cubic Rb<sub>3</sub>Bi in Fm-3m, +1.5% uniaxial strain along [111] by DFT (r2SCAN) -> E<sub>strained</sub> − E<sub>unstrained</sub> 0.789 meV atom⁻¹, uniaxial tensile stress (negative in compression) 0.362 GPa
GeSiO<sub>4</sub> in P2<sub>1</sub>2<sub>1</sub>2, +2.4% biaxial strain in the (100) plane, other dimensions held by PET-OMAD-S (machine-learned potential) -> E<sub>strained</sub> − E<sub>unstrained</sub> 19.06 meV atom⁻¹, mean in-plane stress (negative in compression) 14.32 GPa
Si3Ge5 in P-43m, -1% biaxial strain in the (001) plane by Tersoff (force field) -> E<sub>strained</sub> − E<sub>unstrained</sub> 2.101 meV atom⁻¹, mean in-plane stress (negative in compression) -1.576 GPa
MgZnGeO4 in Imma, +1% uniaxial strain along [100] by DFT (PBEsol) -> E<sub>strained</sub> − E<sub>unstrained</sub> 0.699 meV atom⁻¹, uniaxial tensile stress (negative in compression) 2.240 GPa
Al<sub>6</sub>Sb<sub>5</sub>As in Pm, +3% uniaxial strain along [100] by PET-MAD-S 1.6 (machine-learned potential) -> E<sub>strained</sub> − E<sub>unstrained</sub> 6.264 meV atom⁻¹, uniaxial tensile stress (negative in compression) 2.370 GPa
InAlAsSb in P3m1, -1% uniaxial strain along [11-20] by MACE-MPA-0 (machine-learned potential) -> E<sub>strained</sub> − E<sub>unstrained</sub> 0.470 meV atom⁻¹, uniaxial tensile stress (negative in compression) -0.512 GPa
Ta<sub>3</sub>NbO<sub>10</sub> in Pm, +1% uniaxial strain along [010] by MACE-MPA-0 (machine-learned potential) (remark: doubtful) -> E<sub>strained</sub> − E<sub>unstrained</sub> 2.679 meV atom⁻¹, uniaxial tensile stress (negative in compression) 5.929 GPa
Fe5Co2MnNi2 in P4/mmm, -1% uniaxial strain along [100] by CHGNet 0.3.0 (machine-learned potential) -> E<sub>strained</sub> − E<sub>unstrained</sub> -0.220 meV atom⁻¹, uniaxial tensile stress (negative in compression) 0.560 GPa
NbNO in I41md, +2% uniaxial strain along [110] by WC -> E<sub>strained</sub> − E<sub>unstrained</sub> 2.860 meV atom⁻¹, uniaxial tensile stress (negative in compression) 3.560 GPa
α-cristobalite silicon dioxide, -1% uniaxial strain along [110] by DFT (PBE) -> E<sub>strained</sub> − E<sub>unstrained</sub> 0.357 meV atom⁻¹, uniaxial tensile stress (negative in compression) -0.547 GPa
WSSe, two-dimensional (2D) nanosheet, +1% uniaxial strain along a shortest lattice vector by PET-OMat-S+D3(BJ) (machine-learned potential) -> E<sub>strained</sub> − E<sub>unstrained</sub> 1.113 meV atom⁻¹, in-plane uniaxial stress (+ tensile, − compressive) 1.179 N/m
TiGeO<sub>4</sub> in Cmmm, +1.6% biaxial strain in the (001) plane by PET-OMat-S+D3(BJ) (machine-learned potential) -> E<sub>strained</sub> − E<sub>unstrained</sub> 5.597 meV atom⁻¹, mean in-plane stress (negative in compression) 5.406 GPa